DFT results

Nb14ZnSn (P4/mmm), Ta substituting for Nb (site 1 of 5), 1 in 28 / DFT-PBEsol / ΔE_sub 0.10 eV
tetragonal RuNi3Al4 (P4/mmm, tetragonal), substitutional platinum impurity at the nickel site (next to 8 Al and 6 Ni), 1/12 substitution / DFT-HSE06 / ΔE_sub -0.88 eV
tetragonal Ag12InAl3 (P4/mmm, tetragonal), neutral silver-site vacancy (site 1 of 5), 32-atom supercell / DFT-r2SCAN / mean radial shift ⟨Δr⟩ of the defect's first neighbours (negative if inward) -0.014 angstrom / largest host-atom relaxation distance 0.034 angstrom
BaSr (P-3m1), (10-10) surface, 14.7 Å film / DFT-r2SCAN / specific surface energy 0.35 J m-2
orthorhombic Cu3Al (Pmmn, orthorhombic), substitutional sodium impurity at the aluminum site, 25% Na doping / r2SCAN+D3(BJ)-ATM / density of electronic states g(E) within roughly 0.4 eV on either side of the Fermi level 0.285 states/eV per atom
tetragonal Cs2Ca2PAs (P4mm, tetragonal), substitutional lanthanum impurity at the calcium site, 1/8 substitution / DD-r2SCANH / computed HOMO-LUMO gap 0.000 eV
ilmenite LiNbO3, substitutional palladium impurity at the lithium site, 1/8 substitution / mBEEF / total spin magnetic moment of the cell 1 μB / largest on-site spin moment 0.860 μB
monoclinic In2Te3 (Cm, monoclinic), substitutional sulfur impurity at the tellurium site (3-fold site), 1/21 substitution / DFT-PBEsol / a 7.501 angstrom / b-axis lattice constant 13.04 angstrom / unit cell dimension c 4.331 angstrom / ⟨d⟩ from the doped site to its 3 NNs 2.549 angstrom / per-atom volume change ΔV/V_0 -1.236 %
Pd2AgAuZn (Cmcm) / DFT-HSE06 / cell volume per atom 15.7 Å³ per atom
Ag2CdSiS3Se (Cm), (010) surface, 11.7 Å film / WC / conduction band minimum below the vacuum level 4.40 eV
orthorhombic HfAs (001) surface (Cmcm, orthorhombic), film thickness 10.9 Å / DFT-HSE06 / electron work function 2.98 eV
monoclinic Sc2Al3SiGe (Cm, monoclinic) / BEEF-vdW / computed E_g 0.00 eV
tetragonal ScPd5Ag2 (100) surface (I4/mmm, tetragonal), film thickness 9.9 Å / DFT-r2SCAN / specific surface energy 1.53 J m-2
tetragonal FeRh3Al2 (P4/mmm, tetragonal) / DFT-PBEsol / cell volume per atom 13.1 Å³ per atom
cubic AgAuSn (F-43m, cubic) / DFT-r2SCAN / density of electronic states g(E) within roughly 0.4 eV on either side of the Fermi level 0.372 states/eV per atom
orthorhombic Cd2Hg3Te5 (100) surface (Imm2, orthorhombic), film thickness 6.9 Å / DFT-r2SCAN / conduction band minimum below the vacuum level 3.90 eV